NiCr2O4 (Fd-3m); PBE+U (remark: in its own antiferromagnetic order); net magnetization: 0.0 μB/atom; vs experiment: saturation moment per atom 0.043 μB (spinel)